Relaxed structures from a DFT study of P at the coincidence interface of Rh(111) with TiN(001)

They can include metastable forms and reference structures, such as a clean host or a free molecule. Learned potentials proposed many of the starting structures, and made any amorphous part.

A periodic cell (N44PRh95Ti44), relaxed in r2SCAN with the first 38 atoms held:
184
Lattice="-2.6874 9.3093 0 -10.7495 0 0 0.4083 1.3822 21.9983" pbc="T T T"
N -6.881 10.196 18.382
Ti -6.222 1.343 18.542
N -8.317 1.757 18.542
N -1.761 2.547 18.546
Ti -3.831 2.932 18.534
N -5.904 3.469 18.491
Ti -7.936 3.831 18.547
N -10.029 4.297 18.529
N -3.457 5.067 18.523
Ti -5.543 5.539 18.524
N -7.606 6.022 18.494
N -11.761 6.814 18.474
N -5.158 7.612 18.507
Ti -7.256 8.15 18.543
N -9.307 8.539 18.509
Ti -4.852 9.744 18.547
Ti -10.439 2.173 18.62
Ti -1.404 4.754 18.635
Ti -9.648 6.369 18.592
Ti -3.11 7.27 18.577
Ti -11.348 8.917 18.623
N -2.752 9.334 18.558
Rh -2.211 2.111 20.636
Rh -3.568 4.478 20.612
Rh -7.611 6.613 20.608
Rh -4.902 6.829 20.635
Rh -8.946 8.991 20.632
Rh -7.676 2.021 20.659
Rh -6.253 4.283 20.658
Rh -3.489 9.085 20.696
Rh -4.891 2.052 20.825
Rh -9.053 4.38 20.77
Rh -6.227 9.084 20.819
Rh -2.175 6.724 20.885
Rh -10.283 2.064 21.022
Rh -0.878 4.394 21.004
Rh -10.323 6.718 20.964
Rh -11.631 9.037 21.001
Rh -6.691 4.521 0.898
Rh -8.049 6.845 0.935
Rh -8.051 2.203 0.97
Rh -5.346 2.218 0.963
Rh -2.685 2.221 1.025
Rh -9.368 4.543 1.044
Rh -4.018 4.572 0.955
Rh -5.342 6.895 0.974
Rh -9.403 9.173 0.951
Rh -6.692 9.207 0.991
Rh -10.702 6.886 1.12
Rh -2.659 6.862 1.1
Rh -12.042 9.207 1.147
Rh -4.018 9.191 1.056
Rh -10.701 2.215 1.16
Rh -1.305 4.537 1.152
Rh -5.365 3.752 3.123
Rh -6.705 6.078 3.142
Rh -6.692 1.424 3.176
Rh -4.032 1.423 3.175
Rh -1.333 1.429 3.232
Rh -8.019 3.761 3.191
Rh -2.691 3.758 3.215
Rh -9.355 6.089 3.239
Rh -4.035 6.088 3.19
Rh -8.046 8.403 3.183
Rh -5.378 8.413 3.193
Rh -2.661 8.41 3.249
Rh -9.34 1.438 3.289
Rh -10.694 3.766 3.277
Rh -12.052 6.089 3.269
Rh -10.697 8.417 3.276
Rh -5.381 5.277 5.324
Rh -5.374 0.637 5.411
Rh -2.681 0.638 5.376
Rh -10.711 0.657 5.398
Rh -6.71 2.956 5.414
Rh -4.037 2.96 5.359
Rh -1.316 2.978 5.382
Rh -8.04 5.305 5.439
Rh -2.67 5.303 5.369
Rh -6.727 7.636 5.388
Rh -4.018 7.622 5.362
Rh -8.021 0.645 5.496
Rh -9.359 2.988 5.468
Rh -10.705 5.324 5.458
Rh -12.053 7.648 5.452
Rh -9.374 7.633 5.498
Rh -2.67 2.219 7.498
Rh -4.028 4.526 7.483
Rh -1.328 4.536 7.537
Rh -5.389 6.83 7.496
Rh -2.666 6.843 7.535
Rh -4.019 9.184 7.542
Rh -10.731 2.211 7.554
Rh -5.381 2.17 7.568
Rh -6.719 4.49 7.575
Rh -12.088 9.182 7.647
Rh -6.718 9.17 7.647
Rh -8.022 2.194 7.749
Rh -9.365 4.546 7.709
Rh -8.066 6.837 7.699
Rh -10.729 6.885 7.723
Rh -9.385 9.169 7.784
P -5.249 8.202 9.355
Rh -3.951 1.52 9.698
Rh -1.346 1.49 9.74
Rh -5.315 3.719 9.724
Rh -2.671 3.77 9.723
Rh -4.062 6.033 9.677
Rh -9.503 1.416 9.799
Rh -10.813 3.752 9.762
Rh -6.659 5.948 9.755
Rh -1.42 6.063 9.768
Rh -2.907 8.377 9.835
Rh -6.612 1.313 10.079
Rh -8.074 3.711 10.086
Rh -9.425 6.17 10.107
Rh -10.937 8.437 10.066
Rh -7.527 8.392 10.126
Ti -1.736 2.65 12.013
Ti -3.438 5.094 11.991
Ti -8.362 1.76 12.107
Ti -5.88 3.441 12.102
Ti -10.072 4.278 12.091
Ti -7.604 5.966 12.139
Ti -11.809 6.845 12.103
Ti -5.107 7.608 12.111
Ti -9.319 8.524 12.14
Ti -2.758 9.466 12.103
Ti -4.139 0.894 12.151
N -6.271 1.334 12.187
N -7.973 3.863 12.206
N -9.675 6.383 12.201
N -7.245 8.087 12.203
N -11.381 8.923 12.172
N -10.424 2.195 12.318
N -3.81 3.011 12.314
N -1.381 4.715 12.339
N -5.514 5.546 12.275
N -3.082 7.238 12.303
N -4.807 9.782 12.262
N -9.321 8.516 14.25
N -4.183 0.902 14.254
Ti -6.276 1.33 14.29
N -8.342 1.744 14.271
Ti -10.42 2.183 14.334
N -1.74 2.592 14.313
Ti -3.8 3.02 14.299
N -5.897 3.436 14.269
Ti -7.981 3.855 14.316
N -10.052 4.289 14.29
Ti -1.378 4.721 14.312
N -3.448 5.128 14.312
Ti -5.518 5.552 14.297
N -7.607 5.973 14.268
Ti -9.692 6.387 14.3
N -11.759 6.826 14.28
Ti -3.084 7.242 14.304
N -5.155 7.666 14.253
Ti -7.235 8.091 14.286
Ti -11.404 8.933 14.307
N -2.716 9.366 14.284
Ti -4.776 9.789 14.301
N -6.268 1.329 16.413
Ti -8.345 1.738 16.412
Ti -1.736 2.585 16.446
N -3.817 3.008 16.439
Ti -5.901 3.455 16.387
N -7.975 3.864 16.434
Ti -10.049 4.281 16.442
Ti -3.442 5.107 16.447
N -5.526 5.545 16.436
Ti -7.612 6.003 16.391
N -9.682 6.405 16.433
Ti -11.761 6.824 16.435
Ti -5.155 7.639 16.389
N -7.241 8.092 16.411
Ti -9.321 8.528 16.381
N -11.395 8.941 16.447
Ti -2.721 9.359 16.43
N -4.792 9.771 16.44
Ti -6.867 10.195 16.358
N -10.416 2.163 16.482
N -1.373 4.695 16.481
N -3.084 7.235 16.46

A periodic cell (N44PRh95Ti44), relaxed in r2SCAN with the first 38 atoms held:
184
Lattice="-2.6874 9.3093 0 -10.7495 0 0 0.4083 1.3822 21.9983" pbc="T T T"
N -6.881 10.196 18.382
Ti -6.222 1.343 18.542
N -8.317 1.757 18.542
N -1.761 2.547 18.546
Ti -3.831 2.932 18.534
N -5.904 3.469 18.491
Ti -7.936 3.831 18.547
N -10.029 4.297 18.529
N -3.457 5.067 18.523
Ti -5.543 5.539 18.524
N -7.606 6.022 18.494
N -11.761 6.814 18.474
N -5.158 7.612 18.507
Ti -7.256 8.15 18.543
N -9.307 8.539 18.509
Ti -4.852 9.744 18.547
Ti -10.439 2.173 18.62
Ti -1.404 4.754 18.635
Ti -9.648 6.369 18.592
Ti -3.11 7.27 18.577
Ti -11.348 8.917 18.623
N -2.752 9.334 18.558
Rh -2.211 2.111 20.636
Rh -3.568 4.478 20.612
Rh -7.611 6.613 20.608
Rh -4.902 6.829 20.635
Rh -8.946 8.991 20.632
Rh -7.676 2.021 20.659
Rh -6.253 4.283 20.658
Rh -3.489 9.085 20.696
Rh -4.891 2.052 20.825
Rh -9.053 4.38 20.77
Rh -6.227 9.084 20.819
Rh -2.175 6.724 20.885
Rh -10.283 2.064 21.022
Rh -0.878 4.394 21.004
Rh -10.323 6.718 20.964
Rh -11.631 9.037 21.001
Rh -6.714 4.522 0.911
Rh -8.073 6.843 0.933
Rh -9.429 9.172 0.948
Rh -8.074 2.202 0.959
Rh -5.368 2.214 0.966
Rh -2.704 2.22 1.029
Rh -4.038 4.571 0.966
Rh -5.362 6.892 0.978
Rh -6.714 9.206 0.995
Rh -9.397 4.538 1.063
Rh -10.727 6.886 1.131
Rh -2.68 6.864 1.104
Rh -4.038 9.193 1.056
Rh -10.727 2.21 1.171
Rh -1.327 4.538 1.161
Rh -12.066 9.209 1.159
Rh -5.4 3.747 3.141
Rh -6.739 6.075 3.138
Rh -6.73 1.422 3.178
Rh -4.064 1.425 3.184
Rh -8.063 3.751 3.195
Rh -2.722 3.756 3.225
Rh -9.39 6.093 3.25
Rh -4.068 6.088 3.197
Rh -8.083 8.407 3.177
Rh -5.406 8.416 3.195
Rh -9.385 1.433 3.31
Rh -1.368 1.424 3.256
Rh -10.726 3.765 3.293
Rh -12.084 6.094 3.28
Rh -10.735 8.424 3.292
Rh -2.694 8.415 3.263
Rh -5.425 0.643 5.411
Rh -2.727 0.641 5.401
Rh -6.764 2.97 5.391
Rh -4.076 2.963 5.37
Rh -1.359 2.981 5.394
Rh -8.091 5.299 5.444
Rh -5.421 5.285 5.353
Rh -2.703 5.301 5.378
Rh -6.771 7.62 5.359
Rh -4.061 7.627 5.375
Rh -8.077 0.653 5.543
Rh -0.02 0.655 5.453
Rh -9.408 2.977 5.503
Rh -10.749 5.321 5.478
Rh -9.42 7.639 5.5
Rh -12.096 7.656 5.468
Rh -4.067 4.538 7.49
Rh -1.374 4.53 7.544
Rh -5.435 6.835 7.47
Rh -2.728 6.846 7.535
Rh -10.805 2.198 7.618
Rh -5.46 2.181 7.581
Rh -2.703 2.178 7.587
Rh -6.772 4.482 7.579
Rh -6.793 9.181 7.612
Rh -4.069 9.164 7.58
Rh -9.418 4.53 7.741
Rh -8.109 6.836 7.673
Rh -10.776 6.879 7.713
Rh -12.158 9.214 7.74
Rh -8.11 2.194 7.814
Rh -9.462 9.153 7.794
P -4.135 1.506 9.358
Rh -5.335 3.74 9.708
Rh -2.732 3.802 9.721
Rh -6.724 5.97 9.749
Rh -4.099 6.035 9.696
Rh -5.441 8.217 9.654
Rh -10.92 3.762 9.766
Rh -1.48 6.066 9.77
Rh -2.829 8.358 9.808
Rh -9.817 1.456 10.047
Rh -7.973 8.274 10.007
Rh -1.901 1.271 10.082
Rh -6.457 1.367 10.116
Rh -8.114 3.668 10.092
Rh -9.527 6.082 10.096
Rh -10.908 8.536 10.098
Ti -3.423 5.117 11.976
Ti -5.1 7.555 12.027
Ti -4.118 0.882 12.123
Ti -8.31 1.746 12.141
Ti -5.857 3.457 12.129
Ti -10.03 4.28 12.108
Ti -7.592 5.973 12.1
Ti -11.768 6.819 12.093
N -7.233 8.101 12.146
Ti -2.721 9.398 12.132
N -6.243 1.324 12.209
N -10.364 2.15 12.176
Ti -1.727 2.719 12.155
N -7.945 3.859 12.207
N -9.662 6.377 12.206
Ti -9.313 8.517 12.18
N -11.352 8.907 12.19
N -4.754 9.812 12.168
N -3.797 3.014 12.289
N -1.358 4.731 12.339
N -5.498 5.529 12.306
N -3.063 7.236 12.299
N -4.161 0.896 14.213
Ti -6.244 1.329 14.293
N -8.323 1.739 14.264
Ti -10.395 2.166 14.323
N -1.719 2.596 14.287
Ti -3.794 3.031 14.301
N -5.879 3.44 14.274
Ti -7.963 3.858 14.31
N -10.033 4.278 14.278
Ti -1.36 4.739 14.329
N -3.434 5.129 14.317
Ti -5.512 5.561 14.306
N -7.594 5.976 14.265
Ti -9.671 6.374 14.314
N -11.744 6.824 14.283
Ti -3.079 7.248 14.301
N -5.148 7.671 14.254
Ti -7.214 8.089 14.27
N -9.301 8.508 14.267
Ti -11.387 8.917 14.316
N -2.702 9.362 14.277
Ti -4.771 9.772 14.278
Ti -6.857 10.192 16.341
N -6.259 1.328 16.413
Ti -8.336 1.739 16.404
Ti -1.731 2.584 16.416
N -3.81 3.007 16.435
Ti -5.889 3.454 16.387
N -7.966 3.864 16.431
Ti -10.04 4.275 16.43
Ti -3.437 5.111 16.448
N -5.519 5.548 16.439
Ti -7.606 6.004 16.395
N -9.675 6.403 16.437
Ti -11.751 6.82 16.439
Ti -5.153 7.642 16.398
N -7.232 8.091 16.409
Ti -9.31 8.527 16.38
N -11.387 8.939 16.447
Ti -2.716 9.357 16.417
N -4.786 9.77 16.416
N -10.406 2.161 16.458
N -1.366 4.694 16.479
N -3.079 7.233 16.458

A periodic cell (N44PRh95Ti44), relaxed in r2SCAN with the first 38 atoms held:
184
Lattice="-2.6874 9.3093 0 -10.7495 0 0 0.4083 1.3822 21.9983" pbc="T T T"
N -6.881 10.196 18.382
Ti -6.222 1.343 18.542
N -8.317 1.757 18.542
N -1.761 2.547 18.546
Ti -3.831 2.932 18.534
N -5.904 3.469 18.491
Ti -7.936 3.831 18.547
N -10.029 4.297 18.529
N -3.457 5.067 18.523
Ti -5.543 5.539 18.524
N -7.606 6.022 18.494
N -11.761 6.814 18.474
N -5.158 7.612 18.507
Ti -7.256 8.15 18.543
N -9.307 8.539 18.509
Ti -4.852 9.744 18.547
Ti -10.439 2.173 18.62
Ti -1.404 4.754 18.635
Ti -9.648 6.369 18.592
Ti -3.11 7.27 18.577
Ti -11.348 8.917 18.623
N -2.752 9.334 18.558
Rh -2.211 2.111 20.636
Rh -3.568 4.478 20.612
Rh -7.611 6.613 20.608
Rh -4.902 6.829 20.635
Rh -8.946 8.991 20.632
Rh -7.676 2.021 20.659
Rh -6.253 4.283 20.658
Rh -3.489 9.085 20.696
Rh -4.891 2.052 20.825
Rh -9.053 4.38 20.77
Rh -6.227 9.084 20.819
Rh -2.175 6.724 20.885
Rh -10.283 2.064 21.022
Rh -0.878 4.394 21.004
Rh -10.323 6.718 20.964
Rh -11.631 9.037 21.001
Rh -6.682 4.53 0.895
Rh -8.042 6.855 0.939
Rh -8.044 2.213 0.957
Rh -5.34 2.225 0.958
Rh -2.679 2.228 1.024
Rh -9.359 4.552 1.042
Rh -4.01 4.578 0.965
Rh -5.335 6.9 0.971
Rh -9.399 9.184 0.954
Rh -6.685 9.216 0.984
Rh -10.693 6.896 1.116
Rh -2.652 6.869 1.098
Rh -12.034 9.218 1.145
Rh -4.013 9.198 1.053
Rh -10.693 2.222 1.158
Rh -1.294 4.546 1.154
Rh -5.356 3.769 3.13
Rh -6.695 6.09 3.144
Rh -6.687 1.44 3.179
Rh -4.027 1.438 3.171
Rh -1.328 1.438 3.23
Rh -8.008 3.772 3.184
Rh -2.685 3.768 3.206
Rh -9.345 6.104 3.238
Rh -4.031 6.1 3.188
Rh -8.039 8.419 3.177
Rh -5.37 8.424 3.183
Rh -2.655 8.423 3.245
Rh -9.34 1.448 3.286
Rh -10.679 3.778 3.278
Rh -12.043 6.1 3.263
Rh -10.689 8.433 3.274
Rh -10.706 0.668 5.408
Rh -5.376 0.663 5.412
Rh -2.672 0.654 5.368
Rh -6.685 2.986 5.393
Rh -4.024 2.984 5.362
Rh -1.318 2.998 5.359
Rh -8.033 5.316 5.442
Rh -5.374 5.316 5.359
Rh -2.662 5.314 5.361
Rh -12.044 7.649 5.422
Rh -6.722 7.648 5.378
Rh -4.006 7.637 5.364
Rh -8.019 0.664 5.504
Rh -9.342 3.001 5.459
Rh -10.694 5.332 5.454
Rh -9.369 7.654 5.495
Rh -2.642 2.208 7.498
Rh -4.011 4.543 7.489
Rh -1.321 4.54 7.522
Rh -2.661 6.847 7.515
Rh -5.368 6.876 7.503
Rh -4.019 9.167 7.524
Rh -10.725 2.224 7.558
Rh -5.355 2.204 7.591
Rh -6.695 4.522 7.587
Rh -6.716 9.205 7.551
Rh -9.359 4.577 7.707
Rh -10.721 6.892 7.684
Rh -8.046 6.86 7.701
Rh -12.077 9.185 7.669
Rh -7.999 2.224 7.754
Rh -9.358 9.177 7.809
P -9.43 1.54 9.442
Rh -3.891 1.455 9.706
Rh -5.282 3.766 9.72
Rh -2.637 3.752 9.7
Rh -4.033 6.059 9.694
Rh -1.395 6.069 9.749
Rh -5.359 8.399 9.689
Rh -1.183 1.387 9.767
Rh -10.81 3.79 9.751
Rh -6.667 6.026 9.787
Rh -2.78 8.314 9.789
Rh -7.933 8.371 10.023
Rh -6.507 1.436 10.116
Rh -8.146 3.616 10.122
Rh -9.465 6.167 10.095
Rh -10.975 8.761 10.103
Ti -1.737 2.626 11.98
Ti -3.435 5.079 11.976
Ti -5.118 7.574 12.007
Ti -4.125 0.837 12.093
Ti -5.878 3.429 12.099
Ti -10.073 4.267 12.122
Ti -7.609 5.972 12.114
Ti -11.804 6.847 12.066
N -6.267 1.323 12.202
Ti -8.375 1.733 12.157
N -7.974 3.855 12.219
N -9.691 6.383 12.199
N -7.252 8.08 12.169
Ti -9.332 8.512 12.181
N -11.393 8.937 12.2
Ti -2.762 9.429 12.159
N -10.409 2.159 12.322
N -3.806 3.001 12.308
N -1.385 4.705 12.334
N -5.515 5.522 12.293
N -3.086 7.229 12.296
N -4.789 9.777 12.291
N -6.87 10.195 14.248
Ti -6.257 1.332 14.286
N -8.34 1.74 14.271
Ti -10.438 2.182 14.337
N -1.74 2.584 14.311
Ti -3.794 3.006 14.287
N -5.895 3.429 14.27
Ti -7.979 3.858 14.314
N -10.058 4.282 14.291
Ti -1.384 4.722 14.305
N -3.45 5.118 14.311
Ti -5.522 5.54 14.295
N -7.611 5.969 14.264
Ti -9.695 6.379 14.304
N -11.764 6.82 14.276
Ti -3.095 7.233 14.297
N -5.162 7.655 14.271
Ti -7.235 8.075 14.293
N -9.32 8.508 14.265
Ti -11.404 8.923 14.325
N -2.722 9.355 14.292
Ti -4.79 9.767 14.302
N -6.267 1.326 16.413
Ti -8.346 1.738 16.407
Ti -1.74 2.584 16.448
N -3.817 3.004 16.437
Ti -5.898 3.45 16.39
N -7.975 3.861 16.433
Ti -10.052 4.277 16.439
Ti -3.442 5.106 16.447
N -5.527 5.544 16.436
Ti -7.613 6.001 16.392
N -9.684 6.402 16.435
Ti -11.761 6.818 16.438
Ti -5.16 7.633 16.406
N -7.24 8.088 16.418
Ti -9.321 8.525 16.379
Ti -2.724 9.354 16.424
N -4.796 9.767 16.443
Ti -6.865 10.187 16.361
N -10.416 2.16 16.485
N -1.375 4.692 16.48
N -3.086 7.228 16.459
N -11.396 8.937 16.452

A periodic cell (N44PRh95Ti44), relaxed in r2SCAN with the first 38 atoms held:
184
Lattice="-2.6874 9.3093 0 -10.7495 0 0 0.4083 1.3822 21.9983" pbc="T T T"
N -6.881 10.196 18.382
Ti -6.222 1.343 18.542
N -8.317 1.757 18.542
N -1.761 2.547 18.546
Ti -3.831 2.932 18.534
N -5.904 3.469 18.491
Ti -7.936 3.831 18.547
N -10.029 4.297 18.529
N -3.457 5.067 18.523
Ti -5.543 5.539 18.524
N -7.606 6.022 18.494
N -11.761 6.814 18.474
N -5.158 7.612 18.507
Ti -7.256 8.15 18.543
N -9.307 8.539 18.509
Ti -4.852 9.744 18.547
Ti -10.439 2.173 18.62
Ti -1.404 4.754 18.635
Ti -9.648 6.369 18.592
Ti -3.11 7.27 18.577
Ti -11.348 8.917 18.623
N -2.752 9.334 18.558
Rh -2.211 2.111 20.636
Rh -3.568 4.478 20.612
Rh -7.611 6.613 20.608
Rh -4.902 6.829 20.635
Rh -8.946 8.991 20.632
Rh -7.676 2.021 20.659
Rh -6.253 4.283 20.658
Rh -3.489 9.085 20.696
Rh -4.891 2.052 20.825
Rh -9.053 4.38 20.77
Rh -6.227 9.084 20.819
Rh -2.175 6.724 20.885
Rh -10.283 2.064 21.022
Rh -0.878 4.394 21.004
Rh -10.323 6.718 20.964
Rh -11.631 9.037 21.001
Rh -6.698 4.532 0.9
Rh -8.056 6.854 0.939
Rh -8.058 2.214 0.954
Rh -5.35 2.229 0.956
Rh -2.691 2.231 1.023
Rh -9.375 4.551 1.043
Rh -4.024 4.582 0.956
Rh -5.349 6.901 0.976
Rh -9.413 9.186 0.955
Rh -6.696 9.216 0.988
Rh -10.708 6.891 1.121
Rh -2.668 6.869 1.101
Rh -4.025 9.2 1.057
Rh -10.708 2.223 1.159
Rh -1.311 4.544 1.152
Rh -12.05 9.213 1.154
Rh -5.375 3.771 3.132
Rh -6.703 1.442 3.163
Rh -4.043 1.441 3.17
Rh -1.347 1.441 3.236
Rh -8.031 3.771 3.184
Rh -2.704 3.771 3.218
Rh -9.368 6.096 3.244
Rh -6.717 6.088 3.152
Rh -4.048 6.098 3.193
Rh -8.059 8.416 3.173
Rh -5.393 8.423 3.19
Rh -2.673 8.425 3.242
Rh -9.355 1.452 3.286
Rh -10.709 3.776 3.279
Rh -12.063 6.101 3.27
Rh -10.71 8.431 3.279
Rh -5.393 0.649 5.398
Rh -10.731 0.67 5.407
Rh -2.7 0.652 5.369
Rh -6.722 2.969 5.386
Rh -4.059 2.986 5.365
Rh -1.336 2.994 5.384
Rh -8.057 5.311 5.448
Rh -5.401 5.319 5.358
Rh -2.689 5.317 5.374
Rh -6.747 7.642 5.382
Rh -4.024 7.641 5.356
Rh -8.039 0.664 5.493
Rh -9.374 3.003 5.462
Rh -10.723 5.339 5.468
Rh -9.406 7.648 5.472
Rh -12.077 7.658 5.452
Rh -2.694 2.21 7.504
Rh -4.043 4.544 7.502
Rh -1.359 4.543 7.545
Rh -5.407 6.897 7.528
Rh -2.714 6.854 7.538
Rh -4.026 9.19 7.505
Rh -10.749 2.225 7.563
Rh -5.398 2.191 7.564
Rh -6.753 4.51 7.627
Rh -12.093 9.206 7.634
Rh -6.745 9.202 7.56
Rh -8.032 2.212 7.709
Rh -9.416 4.554 7.703
Rh -10.757 6.894 7.726
Rh -8.089 6.87 7.723
Rh -9.398 9.177 7.777
P -6.652 5.994 9.416
Rh -4.005 1.438 9.715
Rh -1.336 1.44 9.742
Rh -5.302 3.731 9.721
Rh -2.706 3.756 9.72
Rh -4.14 6.101 9.718
Rh -5.317 8.487 9.709
Rh -9.455 1.482 9.804
Rh -10.839 3.737 9.756
Rh -1.501 6.055 9.773
Rh -2.729 8.416 9.757
Rh -10.849 8.464 10.044
Rh -6.656 1.395 10.065
Rh -7.982 3.921 10.109
Rh -9.601 6.097 10.137
Rh -7.824 8.105 10.068
Ti -1.73 2.631 12.012
Ti -3.426 5.091 11.976
Ti -4.121 0.847 12.062
Ti -8.355 1.749 12.105
Ti -5.867 3.421 12.134
Ti -10.073 4.258 12.109
Ti -7.585 5.977 12.139
Ti -11.798 6.844 12.1
Ti -5.077 7.606 12.107
Ti -2.729 9.451 12.068
N -6.254 1.324 12.181
N -7.972 3.856 12.21
N -9.672 6.371 12.214
N -7.229 8.075 12.167
Ti -9.316 8.542 12.157
N -11.369 8.918 12.177
N -10.416 2.183 12.317
N -3.799 3.006 12.308
N -1.375 4.704 12.342
N -5.526 5.546 12.289
N -3.067 7.239 12.312
N -4.769 9.785 12.295
N -6.862 10.197 14.246
Ti -6.262 1.327 14.293
N -8.333 1.739 14.271
Ti -10.413 2.17 14.335
N -1.732 2.585 14.315
Ti -3.792 2.998 14.29
N -5.885 3.428 14.27
Ti -7.975 3.859 14.309
N -10.047 4.282 14.293
Ti -1.378 4.714 14.313
N -3.443 5.12 14.311
Ti -5.501 5.536 14.299
N -7.603 5.97 14.251
Ti -9.69 6.38 14.287
N -11.753 6.821 14.282
Ti -3.075 7.247 14.308
N -5.151 7.66 14.271
Ti -7.228 8.082 14.287
N -9.313 8.511 14.255
Ti -11.396 8.929 14.317
N -2.707 9.359 14.29
Ti -4.769 9.779 14.295
N -6.263 1.325 16.414
Ti -8.341 1.737 16.412
Ti -1.736 2.581 16.447
N -3.813 3.003 16.437
Ti -5.895 3.45 16.382
N -7.972 3.861 16.431
Ti -10.047 4.275 16.442
Ti -3.439 5.104 16.449
N -5.525 5.545 16.437
Ti -7.608 6.003 16.384
N -9.68 6.402 16.43
Ti -11.757 6.82 16.437
Ti -5.154 7.637 16.396
N -7.237 8.091 16.413
Ti -9.316 8.527 16.378
Ti -2.714 9.358 16.437
N -4.79 9.768 16.442
Ti -6.866 10.187 16.362
N -10.412 2.161 16.482
N -1.371 4.691 16.481
N -3.08 7.231 16.462
N -11.391 8.939 16.451

A periodic cell (N44PRh95Ti44), relaxed in r2SCAN with the first 38 atoms held:
184
Lattice="-2.6874 9.3093 0 -10.7495 0 0 0.4083 1.3822 21.9983" pbc="T T T"
N -6.881 10.196 18.382
Ti -6.222 1.343 18.542
N -8.317 1.757 18.542
N -1.761 2.547 18.546
Ti -3.831 2.932 18.534
N -5.904 3.469 18.491
Ti -7.936 3.831 18.547
N -10.029 4.297 18.529
N -3.457 5.067 18.523
Ti -5.543 5.539 18.524
N -7.606 6.022 18.494
N -11.761 6.814 18.474
N -5.158 7.612 18.507
Ti -7.256 8.15 18.543
N -9.307 8.539 18.509
Ti -4.852 9.744 18.547
Ti -10.439 2.173 18.62
Ti -1.404 4.754 18.635
Ti -9.648 6.369 18.592
Ti -3.11 7.27 18.577
Ti -11.348 8.917 18.623
N -2.752 9.334 18.558
Rh -2.211 2.111 20.636
Rh -3.568 4.478 20.612
Rh -7.611 6.613 20.608
Rh -4.902 6.829 20.635
Rh -8.946 8.991 20.632
Rh -7.676 2.021 20.659
Rh -6.253 4.283 20.658
Rh -3.489 9.085 20.696
Rh -4.891 2.052 20.825
Rh -9.053 4.38 20.77
Rh -6.227 9.084 20.819
Rh -2.175 6.724 20.885
Rh -10.283 2.064 21.022
Rh -0.878 4.394 21.004
Rh -10.323 6.718 20.964
Rh -11.631 9.037 21.001
Rh -6.684 4.534 0.9
Rh -8.043 6.857 0.94
Rh -8.043 2.219 0.958
Rh -5.339 2.23 0.96
Rh -2.681 2.234 1.023
Rh -9.361 4.557 1.046
Rh -4.011 4.584 0.958
Rh -5.334 6.905 0.972
Rh -9.397 9.188 0.957
Rh -6.688 9.215 0.998
Rh -10.695 6.897 1.122
Rh -2.652 6.873 1.103
Rh -12.033 9.222 1.143
Rh -4.012 9.206 1.058
Rh -10.693 2.23 1.158
Rh -1.297 4.548 1.155
Rh -5.355 3.777 3.135
Rh -6.694 6.095 3.147
Rh -1.325 1.443 3.23
Rh -6.683 1.452 3.181
Rh -4.023 1.452 3.173
Rh -8.01 3.779 3.192
Rh -2.682 3.778 3.221
Rh -9.345 6.107 3.246
Rh -4.026 6.102 3.194
Rh -8.039 8.426 3.182
Rh -5.371 8.43 3.185
Rh -2.65 8.429 3.245
Rh -9.336 1.458 3.28
Rh -10.686 3.787 3.282
Rh -12.043 6.108 3.274
Rh -10.689 8.44 3.278
Rh -4.018 7.657 5.348
Rh -10.703 0.676 5.405
Rh -5.365 0.671 5.413
Rh -2.674 0.669 5.371
Rh -6.7 2.998 5.424
Rh -4.027 3 5.368
Rh -1.31 2.997 5.375
Rh -5.37 5.33 5.366
Rh -2.651 5.327 5.373
Rh -12.04 7.668 5.446
Rh -6.714 7.655 5.388
Rh -8.007 0.675 5.489
Rh -9.353 3.012 5.464
Rh -10.695 5.349 5.471
Rh -8.034 5.329 5.451
Rh -9.357 7.664 5.479
Rh -2.658 2.225 7.505
Rh -4.017 4.556 7.506
Rh -5.349 6.891 7.513
Rh -2.668 6.875 7.535
Rh -3.996 9.188 7.519
Rh -10.726 2.227 7.552
Rh -5.354 2.219 7.581
Rh -6.696 4.546 7.615
Rh -1.311 4.554 7.572
Rh -12.06 9.233 7.62
Rh -6.704 9.208 7.558
Rh -7.997 2.233 7.735
Rh -9.343 4.56 7.717
Rh -8.031 6.876 7.687
Rh -10.711 6.908 7.763
Rh -9.351 9.196 7.785
P -1.412 6.09 9.431
Rh -1.303 1.429 9.729
Rh -3.946 1.458 9.718
Rh -5.283 3.771 9.739
Rh -2.651 3.762 9.733
Rh -3.973 6.067 9.725
Rh -5.316 8.405 9.691
Rh -9.452 1.461 9.795
Rh -10.783 3.724 9.759
Rh -6.61 6.07 9.799
Rh -2.65 8.384 9.79
Rh -7.942 8.376 10.024
Rh -6.63 1.449 10.084
Rh -8.053 3.796 10.095
Rh -9.604 6.111 10.134
Rh -10.795 8.527 10.05
Ti -1.739 2.618 11.994
Ti -5.121 7.572 12.008
Ti -4.134 0.848 12.079
Ti -8.372 1.749 12.113
Ti -5.889 3.415 12.106
Ti -10.081 4.252 12.146
Ti -3.466 5.06 12.115
Ti -7.609 5.963 12.108
Ti -11.795 6.819 12.102
Ti -2.752 9.443 12.092
N -6.275 1.324 12.193
N -7.981 3.847 12.211
N -9.687 6.368 12.217
N -7.253 8.08 12.167
Ti -9.326 8.523 12.171
N -11.379 8.91 12.171
N -10.431 2.177 12.32
N -3.813 2.986 12.312
N -1.392 4.722 12.305
N -5.528 5.52 12.297
N -3.084 7.214 12.275
N -4.789 9.775 12.286
N -6.873 10.19 14.248
Ti -6.274 1.323 14.298
N -8.345 1.732 14.276
Ti -10.426 2.157 14.337
N -1.743 2.581 14.309
Ti -3.805 2.982 14.299
N -5.9 3.424 14.273
Ti -7.982 3.852 14.316
N -10.059 4.275 14.293
Ti -1.383 4.702 14.311
N -3.454 5.111 14.299
Ti -5.533 5.541 14.304
N -7.614 5.967 14.264
Ti -9.694 6.383 14.298
N -11.766 6.816 14.256
Ti -3.091 7.248 14.284
N -5.163 7.653 14.265
Ti -7.234 8.08 14.287
N -9.323 8.506 14.264
Ti -11.404 8.918 14.302
N -2.719 9.349 14.281
Ti -4.784 9.765 14.291
N -6.27 1.323 16.416
Ti -8.348 1.735 16.414
Ti -1.74 2.577 16.444
N -3.819 3 16.438
Ti -5.901 3.446 16.388
N -7.977 3.858 16.434
Ti -10.054 4.274 16.435
Ti -3.442 5.106 16.429
N -5.53 5.543 16.437
Ti -7.614 6 16.395
N -9.685 6.4 16.432
Ti -11.764 6.813 16.424
Ti -5.157 7.634 16.403
N -7.241 8.086 16.415
Ti -9.323 8.526 16.38
N -11.397 8.936 16.447
Ti -2.722 9.35 16.43
N -4.795 9.764 16.44
Ti -6.867 10.184 16.362
N -10.418 2.157 16.482
N -1.376 4.691 16.477
N -3.087 7.228 16.453
